DFT results

According to PBE0@PBE, NaPSr(10-10) surface (space group P-62m) (20.0 Å film) has an ionization potential of 3.52 eV. At the LDA+SOC level, the (100) surface of LaBC (space group I4mm) (9.9 Å film) shows an electron affinity of 2.15 eV. According to GGA-PBEsol, Hf2GeSiO8 (space group I-4) has a calculated widest gap near the Fermi level of 4.323 eV and a calculated gap between filled and empty levels of 4.323 eV. At the revPBE level, Sb_S in a sheet of ordered GeSe0.75S0.25 (1 in 4) shows a calculated widest gap near the Fermi level of 0.908 eV and a calculated gap between filled and empty levels of 0.000 eV. At the GGA-PBEsol level, Al2NbNi (space group I-4m2) shows an elastic constant C13 of 116.4 GPa, an elastic constant C33 of 200.4 GPa and an elastic constant C44 of 50.89 GPa. According to GGA-PBEsol, a thin (101)-oriented layer of Bi2O2Te (about 8 Å thick (on the ordered crystal's own axes), with Sb for the outermost Bi) has a mean distance to the nearest neighbour of 2.302 Å, a height between the outermost atoms of 5.670 Å and a distance from a replaced site to the nearest atom of the rest of the film of 2.018 Å. According to WC, an ultrathin sheet of Al6S2SeTe3 has a formation energy of -0.51 eV/atom. At the rev-vdW-DF2 level, an ultrathin sheet of brucite-type H2MnO2 (2 layers) (remark: not the ground state) shows a cleavage energy of 0.48 J/m2.